Calculations on Mn1 Ni1 Se2 (R3̄m) with DFT-PBEsol (remark: doubtful) yield a DOS within ~0.2 eV of E_F of 0.343 states/eV per atom, a Fermi velocity averaged over the Fermi surface of 4.341 10⁵ m/s, a spin polarization near the Fermi level of 42.88 % and a largest on-site spin moment of 3.700 Bohr magnetons.
With AM05, we obtain for In1 Mn3 Sb1 Ti3 (Amm2) (remark: doubtful) a DOS within ~0.2 eV of E_F of 0.892 states/eV per atom, a spin polarization near the Fermi level of -12.70 % and a largest on-site spin moment of 2.304 Bohr magnetons.